DFT results

Experimentally, AlAs (F-43m) has a band gap of 2.16 eV (approximate). Calculations on zinc blende aluminium arsenide in F4̄3m with GW (G0W0 from PBE) yield a calculated band gap of 1.97 eV.